| Crystal | Method | Remark | Energy barrier for passing through the monolayer from the landing site [eV] |
|---|---|---|---|
| single Ta atom on unsupported pristine trigonal-prismatic (1H) monolayer MoS2 at 4% equibiaxial tensile strain | r2SCAN+rVV10 | not checked against measurements; a trap on the path costs more to leave; the highest hop lies on one face, not in the crossing; assumes that the spin changes freely | 0.92 |